Task: estimate the optPBE-vdW result for the (110) surface of orthorhombic Rb2KOCl [Cmcm] (slab thickness = 11.8 Å).
Answer: IP 2.40 eV